DFT results

Calculations on the (010) surface of Be2CdSe3 (Fdd2) (17.4 Å film) with HSEsol yield an EA of 3.02 eV.
Calculations on Zn₂GaNO₂ (1 0 0) (Cmc2₁, orthorhombic) (4.8 Å film) with HISS yield an EA of 2.80 eV.
Calculations on HfAuN (101̄1) (R3̄m, rhombohedral) (12.1 Å film) with hybrid DFT (HSE06) (remark: doubtful: the cells may differ in a second way, such as a distortion that only some of them made, so their differences needn't come from the stated change) yield an EA of 4.20 eV.
Calculations on SrSnS₃ (112̄0) (R3̄, rhombohedral) (10.2 Å film) with r²SCAN+rVV10 yield an EA of 4.59 eV.
Calculations on a sheet of Cu₂CrSe₄ (I4̄2m, tetragonal) (3 layers) with hybrid DFT (HSE06) yield an EA of 4.52 eV.
Calculations on TlAsF₆ (112̄0) (R3̄, rhombohedral) (11.3 Å film) with DFT (r2SCAN) yield an EA of 3.74 eV.
With BLYP, we obtain for pseudobrookite Sc₂TiO₅ (0 0 1) (20.0 Å film) an EA of 3.88 eV.
Calculations on BaInAlTe₄ (1 0 0) (P4/nbm, tetragonal) (12.8 Å film) with DFT (PBEsol) yield an EA of 4.22 eV.
Calculations on a sheet of ordered GaTe₀.₅S₀.₅ (P6₃mc, hexagonal) (2 layers) with DFT (LDA) (remark: doubtful) yield an EA of 4.08 eV.
With DFT (r2SCAN), we obtain for CdAs₂ (0 0 1) (P4₁2₁2, tetragonal) (5.1 Å film) an EA of 3.38 eV.
Calculations on BeHgS₂ (112̄0) (R3m, rhombohedral) (3.7 Å film) with DFT (r2SCAN) yield an EA of 3.81 eV.
With DFT (LDA), we obtain for Cs₃Ag₂Cl₃Br₂ (1 0 0) (I4/mmm, tetragonal) (10.2 Å film) an EA of 2.98 eV.
With DFT (PBEsol), we obtain for SbVO₄ (0 0 1) (P2₁/c, monoclinic) (5.2 Å film) (remark: not the ground state) an EA of 4.79 eV.
With rVV10, we obtain for LiSrP (112̄0) (P6₃/mmc, hexagonal) (6.5 Å film) an EA of 3.24 eV.
Calculations on Ag₂HgSiSe₃Te (0 1 0) (Cm, monoclinic) (12.5 Å film) with r²SCAN+SOC yield an EA of 4.68 eV.
With DFT (r2SCAN), we obtain for Ga₂AlAs₃ (101̄0) (P31m, trigonal) (18.0 Å film) an EA of 3.81 eV.
Calculations on Tl₂ZrF₆ (101̄0) (P3̄m1, trigonal) (5.3 Å film) with DFT (r2SCAN) yield an EA of 1.77 eV.
With DFT (LDA), we obtain for a sheet of VMoNbS₆ (Cm, monoclinic) (1 layer) an EA of 6.08 eV.
With DFT (PBEsol), we obtain for a Se_Cl center in a sheet of ZrBrCl (8.33% Se) (remark: doubtful) an EA of 4.35 eV.
Calculations on YScN₂ (1 1 0) (I4₁/amd, tetragonal) (6.6 Å film) with DFT (r2SCAN) yield an EA of 1.72 eV.
With DFT (r2SCAN), we obtain for ordered In₀.₅Ga₀.₅P₀.₇₅As₀.₂₅ (112̄0) (P3m1, trigonal) (10.1 Å film) an EA of 3.76 eV.
Calculations on ordered CdSn₀.₅Ge₀.₅As₂ (1 0 0) (I4̄, tetragonal) (15.1 Å film) with DFT (r2SCAN) yield an EA of 4.07 eV.
Calculations on ordered Mg₀.₂₅Cd₀.₂₅Zn₀.₅O (1 0 0) (I4̄m2, tetragonal) (8.8 Å film) with r²SCAN+D3(BJ) yield an EA of 3.54 eV.
Calculations on In₃PSb₂ (0 1 0) (Cm, monoclinic) (13.4 Å film) with hybrid DFT (HSE06) yield an EA of 3.85 eV.
Experiment gives Cu2O (cuprite, Pn-3m) an electron affinity of 3.1 eV (300 K, approximate value). Calculations on Cu₂O (3 1 1) (Pn3̄m, cubic) (5.1 Å film) with DFT (PBEsol) yield an EA of 4.56 eV.
Calculations on RbLi₂YCl₆ (112̄0) (R3̄, rhombohedral) (13.0 Å film) with hybrid DFT (HSE06) yield an EA of 2.08 eV.
With DFT (r2SCAN), we obtain for a Sn_Zr center in a sheet of ZrPtSSe₃ (1 in 6) (remark: doubtful) an EA of 4.85 eV.
With DFT (LDA), we obtain for the (100) surface of In5GaAs2Sb4 (C2) (13.4 Å film) an EA of 4.49 eV.
Calculations on the (010) surface of LiLa2O3H (Immm) (3.7 Å film) with N12-SX yield an EA of 0.99 eV.
With HISS+SOC, we obtain for ordered AlP₀.₄As₀.₆ (1 0 0) (C2, monoclinic) (4.4 Å film) an EA of 4.57 eV.
As measured, AlSb (zincblende, F-43m) has an electron affinity of 3.65 eV. Calculations on the (101) surface of AlSb (P42/mnm) (11.3 Å film) with DFT (r2SCAN) yield an EA of 4.01 eV.
With WC, we obtain for a sheet of AlBiSe an EA of 3.13 eV.